Simulation summary

| crystal | theory | Al–I bond distance in the adsorbate [Å] |
|---|---|---|
| AlCl2I adsorbed on Al/Ir-terminated IrAl(110) | rev-vdW-DF2 | 3.00 |